First-principles data

| Compound | Symmetry | Method | Bulk elastic modulus [GPa] |
|---|---|---|---|
| PbCa2F6 | P-3m1 | PET-MAD-S 1.6 (machine-learned potential) | 79 |
| AlInO3 | #155 | PBE | 186 |